Simulation summary

Formula & Case & Functional & Remark & Result \\
\hline
amorphous SiO2 with 4.1 OH per nm² & reaction O-H* + AlH3(NMe3) → O-AlH2(NMe3)* + H2 (AlH3(NMe3) = trihydrido(trimethylamine)aluminium) at a full inhibitor layer of (dimethylamino)trimethylsilane (bound by SiMe3(NMe2) + H* → SiC3H9* + C2H7N; 2.8 per nm²), 1.45 nm² cell, gas at 10 Pa & transition-state theory on rev-vdW-DF2//r²SCAN+rVV10 & not checked against measurements; one patch of a glass that a learned potential made; the slab has a lower form; with estimated vibrations & log10 of the net rate per site in s⁻¹, ignoring competing reactions (150 °C) -10.7; log10 of the net rate per site in s⁻¹, ignoring competing reactions (250 °C) -8.8; log10 of the net rate per site in s⁻¹, ignoring competing reactions (350 °C) -7.6 \\
clean tungsten (110) surface & tetrakis(dimethylamido)hafnium adsorbed on a full inhibitor layer of 1-octanethiol (bound by OctSH → C8H17S* + ½ H2; 6.1 per nm²), lateral cell area 1.48 nm², under 10 Pa of gas & transition-state theory on optB88-vdW//r²SCAN+rVV10 & not checked against measurements; with estimated vibrations & log10 of the equilibrium fractional coverage by the intact molecule, ignoring reactions (250 °C) -9.4 \\
a-HfO₂ with 6.7 F/nm² & Mo(CO)6 adsorbed, supercell area of 1.19 nm² & transition-state theory on rev-vdW-DF2//r²SCAN+rVV10 & not checked against measurements; includes a rearrangement of the surface; one patch of a glass that a learned potential made; the slab has a lower form & Arrhenius activation energy of molecular desorption (250 °C) 0.59 eV; log10 of the rate constant of molecular desorption in s⁻¹ (150 °C) 10.6; log10 of the rate constant of molecular desorption in s⁻¹ (250 °C) 11.9; log10 of the rate constant of molecular desorption in s⁻¹ (350 °C) 12.8 \\
bare Ru(0001) & reaction Ru(EtCp)2 → C14H17Ru* + H* (by C-H scission; Ru(EtCp)2 = bis(ethylcyclopentadienyl)ruthenium) at a full inhibitor layer of 1,3-diisopropylimidazol-2-ylidene (bound by IiPr → C9H15N2* + ½ H2; 1.9 per nm²), less one molecule per cell,, 1.57 nm² cell, gas at 10 Pa & transition-state theory on rev-vdW-DF2//r²SCAN+rVV10 & not checked against measurements; assumes that the H is carried off; with estimated vibrations & log10 of the net rate per site in s⁻¹, ignoring competing reactions (150 °C) 4.2; log10 of the net rate per site in s⁻¹, ignoring competing reactions (250 °C) 4.1; log10 of the net rate per site in s⁻¹, ignoring competing reactions (350 °C) 3.9 \\
amorphous Ta₂O₅ (4.7 OH·nm⁻²) following chemisorption of Mo(cht)(CO)₃ as Mo(cht)(CO)₂* + CO & reaction Mo(cht)(CO)2* + H2 → Mo(cht)(CO)2(H2) (which leaves the surface), lateral cell area 1.27 nm², under 10 Pa of gas & transition-state theory on r²SCAN+rVV10 & not checked against measurements; one patch of a glass that a learned potential made; the slab has a lower form & log10 of the net rate per site in s⁻¹, ignoring competing reactions (150 °C) -9.0; log10 of the net rate per site in s⁻¹, ignoring competing reactions (250 °C) -5.4; log10 of the net rate per site in s⁻¹, ignoring competing reactions (350 °C) -3.2; log10 of the net rate per site in s⁻¹, ignoring competing reactions (450 °C) -1.8 \\
bare TiN(100) & reaction C5H9O2* + H2 → tBuCOOH + H* at a full inhibitor layer of pivalic acid (bound by tBuCOOH → C5H9O2* + ½ H2; 3.9 per nm²), 1.78 nm² cell & r²SCAN+rVV10 & this method missed its lab check on layers' densities and losses; the reference surface relaxed to a lower form & reaction energy (from the separated reactants to the adsorbed products) 1.62 eV; reaction energy (from the separated reactants to the separated products) 2.22 eV; desorption energy of the gaseous product 0.61 eV \\
0.50 ML O/Mo(110) in the (2×1) phase (3-fold hollow sites) & reaction MoCl5 → MoCl4* + Cl* at a full inhibitor layer of butanethiol (bound by BuSH → C4H9S* + ½ H2; 5.0 per nm²), supercell area of 1.82 nm² & optB88-vdW//r²SCAN+rVV10 & not checked against measurements; from a constrained structure, not a true saddle; the adsorbed precursor is ionized, so this holds only at about one per cell & activation barrier (from the adsorbed state) 2.96 eV \\
amorphous WO₃ with 4.1 OH/nm² (model of the native oxide on W) & tetrakis(dimethylamido)hafnium adsorbed on a full inhibitor layer of 3-hexyne (bound by hexyne + H* → C6H11*; 2.7 per nm²), less one molecule per cell,, supercell area of 1.46 nm² & HSE06-D3(BJ)//r²SCAN+rVV10 & not checked against measurements; one patch of a glass that a learned potential made & molecular adsorption energy (negative if bound) -1.06 eV \\